Simulation summary

AM05 predicts that SrAuAg (Pnma, No. 62) has a density of states within about 0.4 eV of the Fermi energy of 0.347 states/eV per atom.